cubic Ba<sub>2</sub>ZrTiO<sub>6</sub> in Fm-3m by DFT (PBE) => E<sub>f</sub> -3.19 eV/atom
monoclinic Sn<sub>3</sub>S<sub>2</sub>Se in C2/m, +1% uniaxial strain along [001] by optB88-vdW => calculated smallest valence-to-conduction band gap at the same k-point 0.275 eV
rhombohedral ZnSnN<sub>2</sub> in R3m by DFT (PBE) (remark: doubtful: it includes the strain energy of another functional's geometry) => E<sub>f</sub> 0.04 eV/atom
monoclinic RuPtNi<sub>2</sub>Si<sub>4</sub> in Pm by SevenNet-l3i5 (machine-learned potential) (remark: without LO-TO splitting) => ω<sub>max</sub>(Γ) 421 cm⁻¹